Computed values

CHF₃ on clean α-Al₂O₃(0001), associative (non-dissociative) adsorption at 0.73 nm⁻²; r2SCAN+rVV10; shortest adsorbate–surface F–Al distance: 1.94 Å; largest Δd(C-F) on adsorption: 0.118 Å; largest Δd(C-H) on adsorption: 0.002 Å